LDA predicts that the (110) surface plane of NiLaSi2 (Cmcm) (no spin) has a work function Φ of 3.1 eV.